O vacancy in amorphous In–Ga–Zn–O with a cation ratio In:Ga:Zn of 2:3:1; HSE06 (relaxed in HSE06) (remark: a learned potential made the glass; not checked against measurements; the RPA puts such levels lower in energy); σ over samples of E(+2/0), each charge state at its most stable site: 0.09 eV
interstitial H in amorphous In-Ga-Zn oxide (In:Ga:Zn = 1:1:2); DD-PBE0 (remark: a learned potential made the glass; not checked against measurements); standard deviation across samples of the (+1/-1) charge transition level, using the most stable site for each charge state (hydride only for charge -1): 0.13 eV
O vacancy in amorphous In–Ga–Zn–O with a cation ratio In:Ga:Zn of 1:4:1; HSE06 (relaxed in HSE06) (remark: a learned potential made the glass; not checked against measurements; the RPA puts such levels lower in energy); σ over samples of E(+2/0), each charge state at its most stable site: 0.19 eV
a-In-Ga-Zn-O (In:Ga:Zn = 3:2:1) containing an H_i defect; HSE (remark: a learned potential made the glass; not checked against measurements; the RPA puts such levels lower in energy); standard deviation across samples of the (+1/-1) charge transition level, using the most stable site for each charge state (hydride only for charge -1): 0.14 eV
O vacancy in amorphous In–Ga–Zn–O with a cation ratio In:Ga:Zn of 5:1:3; HSE06 (relaxed in HSE06) (remark: a learned potential made the glass; not checked against measurements; the RPA puts such levels lower in energy; some of its traps are shallow in r2SCAN, and may ionise in a larger cell); σ over samples of E(+2/0), each charge state at its most stable site: 0.11 eV
H interstitial in amorphous In-Ga-O (In:Ga = 3:1); HSE (remark: a learned potential made the glass; not checked against measurements; the RPA puts such levels lower in energy); standard deviation across samples of the (+1/-1) charge transition level, using the most stable site for each charge state (hydride only for charge -1): 0.14 eV
O-vacancy defect in amorphous InGaZnO4; r²SCAN (remark: a learned potential made the glass; not checked against measurements; the RPA puts such levels lower in energy); σ over samples of E(+2/0), each charge state at its most stable site: 0.06 eV
an O vacancy in amorphous In-Ga-Zn oxide (In:Ga:Zn = 1:3:6); HSE (remark: a learned potential made the glass; not checked against measurements; the RPA puts such levels lower in energy); σ over samples of E(+2/0), each charge state at its most stable site: 0.12 eV
H interstitial in amorphous In-Zn-O (In:Zn = 1:1); HISS (remark: a learned potential made the glass; not checked against measurements; some of its traps are shallow in r2SCAN, and may ionise in a larger cell); σ over samples of E(+1/-1), each charge state at its most stable site: 0.27 eV
oxygen vacancy in amorphous In–Ga–O (In:Ga = 1:5); r²SCAN (remark: a learned potential made the glass; not checked against measurements; the RPA puts such levels lower in energy); σ over samples of E(+2/0), each charge state at its most stable site: 0.11 eV
a-In-Ga-Zn-O (In:Ga:Zn = 1:3:2) containing an H_i defect; HSE06 (relaxed in HSE06) (remark: a learned potential made the glass; not checked against measurements; the RPA puts such levels lower in energy); standard deviation across samples of the (+1/-1) charge transition level, using the most stable site for each charge state (hydride only for charge -1): 0.14 eV
H at an interstitial site in a-In2O3; HSE06 (relaxed in HSE06) (remark: a learned potential made the glass; not checked against measurements; the RPA puts such levels lower in energy; some of its traps are shallow in r2SCAN, and may ionise in a larger cell); σ over samples of E(+1/-1), each charge state at its most stable site: 0.18 eV
oxygen vacancy in amorphous In–Ga–O (In:Ga = 1:1); HSE (remark: a learned potential made the glass; not checked against measurements; the RPA puts such levels lower in energy); σ over samples of E(+2/0), each charge state at its most stable site: 0.12 eV
oxygen vacancy in amorphous In–Ga–O (In:Ga = 2:1); HSE (remark: a learned potential made the glass; not checked against measurements; the RPA puts such levels lower in energy; some of its traps are shallow in r2SCAN, and may ionise in a larger cell); σ over samples of E(+2/0), each charge state at its most stable site: 0.09 eV
a-In-Ga-Zn-O (In:Ga:Zn = 1:2:1) containing an H_i defect; DD-PBE0 (remark: a learned potential made the glass; not checked against measurements); standard deviation across samples of the (+1/-1) charge transition level, using the most stable site for each charge state (hydride only for charge -1): 0.19 eV; σ over samples of E(+1/-1), each charge state at its most stable site: 0.23 eV
H interstitial in amorphous Ga-Zn-O (Ga:Zn = 1:2); HSE06 (relaxed in HSE06) (remark: a learned potential made the glass; not checked against measurements; the RPA puts such levels lower in energy); standard deviation across samples of the (+1/-1) charge transition level, using the most stable site for each charge state (hydride only for charge -1): 0.22 eV; σ over samples of E(+1/-1), each charge state at its most stable site: 0.21 eV